Computed values

A Ni interstitial (Ni$_{i}$) in zinc-blende SZn was studied in r²SCAN with HSE06 band edges (remark: a lower state may be missing; less sure for a partly filled d or f shell; the host's gap may be too narrow), where its transition level ε(+/2+) measured from the VBM equals 0.60 eV, its transition level ε(+/2+) measured down from the CBM equals 2.77 eV, its transition level ε(0/+) measured from the VBM equals 1.68 eV and its donor ionization energy (0/+) equals 1.69 eV.
Hf on Sb's site in stibnite Sb2S3 (Pnma) (on the 4c site with 5 S neighbours at a mean 2.70 Å) was studied in DD-RSH-CAM (remark: spin-orbit coupling matters here, and is left out; less sure for a partly filled d or f shell; this method missed its lab check), where its transition level ε(-/+) measured from the VBM equals 1.44 eV and its transition level ε(-/+) measured down from the CBM equals 0.38 eV.
Within HISS, As replacing Se (As$_{Se}$) in SeZn (net magnetization 1 μB (q = 0), 0 μB (q = -1)) (remark: this method missed its lab check) is found to have an acceptor ionization energy (-/0) of 0.76 eV and a transition level ε(-/0) measured down from the CBM of 2.10 eV. Experimentally, SeZn (F-43m) has a defect level above the valence band of 110 meV (for As, acceptor, approximate value) and a defect level above the valence band of 0.7 eV (for As, acceptor, on Se site).
Within DD-RSH-CAM + a hydrogenic model with r²SCAN's band mass, a H interstitial (H$_{i}$) in galena (PbS) (remark: spin-orbit coupling matters here, and is left out; this method missed its lab check) is found to have a transition level ε(0/+) measured from the VBM of 0.59 eV and a donor ionization energy (0/+) of 0.00 eV.
P on C's site next to interstitial C in 4H-SiC (P63mc) (on the hexagonal site of C, net spin 1 μB at charge 0 and 0 μB at charge -1) was studied in HISS (remark: this method missed its lab check), where its acceptor ionization energy (-/0) equals 2.68 eV and its transition level ε(-/0) measured down from the CBM equals 1.00 eV.
Sc replacing Y (Sc$_{Y}$) in cubic O$_{3}$Y$_{2}$ (6-coordinate Y site, mean Y–O bond length 2.28 Å, spin-only moments 1 μB (charge +1) and 0 μB (charge 0)) was studied in DD-r²SCAN (remark: the host itself traps this carrier about as well), where its transition level ε(0/+) measured from the VBM equals 0.99 eV and its donor ionization energy (0/+) equals 5.83 eV.
Within DD-PBE0 on r²SCAN geometries, an extra Rh atom in OSG (SiCOH) in which one quarter of the bridges are CH$_{2}$ (averaged over the lowest-energy site in each cell) (remark: not checked against measurements; the glass is a bond-switching model; this method may prefer other sites) is found to have a transition level ε(2+/3+) measured from the VBM of 0.30 eV, a transition level ε(+/2+) measured from the VBM of 1.62 eV and a transition level ε(0/+) measured from the VBM of 4.25 eV.
Within DD-RSH-CAM, Ta replacing Si (Ta$_{Si}$) in β-N$_{4}$Si$_{3}$ (remark: spin-orbit coupling matters here, and is left out; less sure for a partly filled d or f shell; this method missed its lab check) is found to have a transition level ε(3-/-) measured from the VBM of 5.70 eV and a transition level ε(3-/-) measured down from the CBM of 1.17 eV.
Within DD-r²SCAN, interstitial F in bixbyite In2O3 (Ia-3) (net spin 1 μB at charge 0 and 0 μB at charge -1) is found to have an acceptor ionization energy (-/0) of 1.55 eV and a transition level ε(-/0) measured down from the CBM of 1.97 eV.
Within DD-RSH-CAM, Sc replacing Zr (Sc$_{Zr}$) in HfO$_{4}$Zr (Cmmm) (remark: less sure for a partly filled d or f shell; this method missed its lab check) is found to have an acceptor ionization energy (-/0) of 1.39 eV and a transition level ε(-/0) measured down from the CBM of 5.13 eV.
La on Al's site in α-Al2O3 (R-3c) (in its lowest form at each charge) was studied in HSE (remark: not checked against measurements), where its transition level ε(0/+) measured from the VBM equals 0.78 eV, its shift per unit pressure of the (+1/0) defect level measured from the valence band edge, E$_{T}$ − E$_{V}$ equals -4 meV/GPa and its pressure derivative of the (+1/0) level depth below the conduction-band minimum equals 55 meV/GPa.
Zr replacing Ga (Zr$_{Ga}$) in AsGa (ground-state structure at each charge state q) was studied in HSE, where its transition level ε(0/+) measured from the VBM equals 1.03 eV, its shift per unit pressure of the (+1/0) defect level measured from the valence band edge, E$_{T}$ − E$_{V}$ equals -4 meV/GPa and its pressure derivative of the (+1/0) level depth below the conduction-band minimum equals 121 meV/GPa.